DFT results

crystal	symmetry	functional	result	observed
Cs3YAc2S6	C2/m	r²SCAN+rVV10	nearest neighbours (Y–S) 2.80 Å; nearest neighbours (Ac–S) 2.99 Å; nearest neighbours (Cs–S) 3.48 Å	-
NdMo₂SbO₉	C2/c	r²SCAN	energy of formation -2.4 eV/atom	-
PbTiO₃	C2/m	r²SCAN+rVV10	bulk modulus 89 GPa	PbTiO3 (tetragonal perovskite, P4mm): bulk modulus = 82.4 GPa (powder, 298 K, Birch-Murnaghan fit, K0' fixed at 4, diamond-anvil X-ray diffraction)
La₂RhPt	Amm2	r²SCAN	states at Fermi level with spin-orbit coupling 0.53 per eV per atom; cohesive energy with spin-orbit coupling 5.54 eV/atom	-
Au2GeSb	R-3m	r²SCAN	unscreened plasma energy of free electrons 8.97 eV; least unscreened plasma energy over polarisations 8.44 eV; lowest plasmon 10.17 eV; plasmonic quality −ε1/ε2 at 633 nm 1.2; sunlight absorbed by an opaque piece 16 %; daylight through a 10 nm film 15 %	-
NiPd₅Zn₄	P4/mmm	r²SCAN	plasma frequency 5.21 eV; rms Fermi velocity 6.44 ×10⁵ m/s; resistivity times mean free path 13.9 ×10⁻¹⁶ Ω m²; lowest plasma frequency 4.96 eV; highest plasma frequency 5.67 eV; resistivity times mean free path along best axis 11.7 ×10⁻¹⁶ Ω m²	-
Ca2Ir2Zn3In	Cm	r²SCAN	permittivity at 633 nm (ε1) -12; permittivity at 633 nm (ε2) 22	-
Na2U2ZrS6	C2/m	r²SCAN	electrons per atom (filled shells, U 6d) 2.1; electrons per atom (filled shells, U 5f) 3.0; band centre from the Fermi level (filled shells, U 5f) -0.78 eV; electrons per atom (filled shells, Zr 4d) 2.6; electrons per atom (filled shells, S 3p) 4.7; band centre from the Fermi level (filled shells, S 3p) -3.87 eV	-